First-principles data

formula; system; method; density of states within about 0.2 eV of the Fermi level [states/eV per atom]
BaCuSe2; (001) surface slab, roughly 9 angstroms thick, using the ordered phase's crystallographic axes, outermost selenium atoms replaced by sulfur; DFT-LDA; 0.399